Simulation summary

* α-AlF3(01-12) with one added AlF3 unit, ligand transfer F* + Sn(acac)2 → acac* + SnF(acac), which hands acac to the added Al atom (originally bonded to 5 F), 1.92 nm² cell: HSE06-D3(BJ)//r2SCAN+rVV10 (remark: r2SCAN+rVV10 missed its lab check on barriers; a barrierless path may exist; a lower path may exist; the product has a lower form) effective barrier including desorption, defined as the largest rise from any state to a later state 1.60 eV
* a-InGaZnO$_4$, Zn atom (with a share of the trapped electrons; neighbours O at 1.94, 2.00 and 2.36 Å; nearest metal Ga at 2.42 Å; 1.54 Å from the defect) at an O vacancy (charge 0; the missing O was bonded to 1 Ga and 3 Zn; nearest metals Ga at 1.5 Å, Zn at 1.5 Å, Zn at 2.6 Å, Zn at 2.7 Å and Ga at 3.6 Å): LAK on r2SCAN geometries (remark: such values missed their lab check; a learned potential made the glass) ⁶⁷Zn NMR quadrupolar coupling parameter C_Q 26.9 MHz, EFG tensor asymmetry 0.47